Calculations on nitrogen-site hydrogen in c-BN (q = -2, H relaxed off-site to a vacancy–interstitial-like geometry, no electron–phonon scattering, defect density 1e20 cm⁻³) with r2SCAN + T-matrix and Boltzmann transport (remark: this method missed its lab check on dopants that give free carriers; the defect's scattering is probably a little low) yield a κph at T = 200 K of 633 W/m-K, a κph at T = 400 K of 289 W/m-K and a κph at T = 600 K of 235 W/m-K.

With HSE06 (partly with r2SCAN force constants) + T-matrix and Boltzmann transport, we obtain for gallium-site arsenic in hexagonal GaN (defect charge +2, conc. 1E20 cm-3, temp. 300 K, relaxation-time approx., w/o free-carrier scattering) (remark: the same calculation in r2SCAN missed its lab check on dopants that give free carriers; the defect's scattering is probably a little low) a phonon frequency f_50 at 50% of the accumulated κph of 2.5 THz and a mean free path below which phonons carry 50% of the heat of 770 nm.